Calculated properties

formula; space group; theory; n(Y 4d) per atom summed over filled states; occupied Y 4d band center relative to the valence band maximum [eV]; n(Au 5d) per atom summed over filled states; occupied Au 5d band center relative to the valence band maximum [eV]; n(O 2p) per atom summed over filled states; occupied O 2p band center relative to the valence band maximum [eV]
monoclinic Au1 O3 Y1; No. 11; r²SCAN; 1.2; -3.19; 8.8; -4.20; 4.9; -2.84